With RPBE, we obtain for diffusion of the pair of substitutional Cu and a vacancy on Ti sites along the Σ5 (310)[001] symmetric tilt grain boundary in rock-salt TiN (remark: not checked against measurements) a segregation energy relative to the same defect in bulk TiN (negative = favourable) of -1.55 eV.